{"compound": "marcasite-type ruthenium diarsenide", "system": "+1% equibiaxial strain in (001)", "method": "DFT-PBEsol", "longest distance from Ru to its first shell of neighbours [Å]": 2.480, "strain normal to the (001) plane [%]": -0.521}
{"compound": "MgSe2Zn", "space_group": "R-3m, rhombohedral", "system": "[0001] axis strained uniaxially by -3.6%", "method": "DFT-PBEsol", "elastic constant C33 [GPa]": 136.9, "elastic constant C44 [GPa]": 38.59, "energy relative to the unstrained cell [meV/atom]": 9.060, "uniaxial stress, positive in tension [GPa]": -4.053, "Poisson's ratio (Hill average)": 0.309, "longitudinal speed of sound in a polycrystal [km/s]": 4.797}
{"compound": "Cs2HfI6", "space_group": "Fm-3m", "method": "DFT-PBEsol", "computed band gap [eV]": 2.0}
{"compound": "MoZr3N4", "space_group": "P-6m2", "method": "DFT-PBEsol", "phonon-limited resistivity at 300 K [μΩ cm]": 114}